DFT results

r2SCAN+rVV10 gives Sr2CaICl5 [Pca21] a computed band gap of 4.65 eV.
r²SCAN gives Cd(OH)F [Pmn21] a computed band gap of 2.55 eV.
r²SCAN gives MoCuBeB2 [I-4m2] a computed band gap of 0.00 eV.
HSE gives WO3 [I4mm] a computed band gap of 1.92 eV. When WO3 (P21/c) is measured, the band gap is 2.6 eV.
HSE gives Y2TeF4 [R-3m] a computed band gap of 3.04 eV.
r²SCAN gives double perovskite La2MgSnO6 a computed band gap of 4.81 eV.
HSE predicts that BiPaO4 [P4/nmm] has a computed band gap of 3.32 eV.
DD-r2SCANH with spin-orbit coupling gives BaAgP [P63/mmc] a computed band gap of 0.81 eV.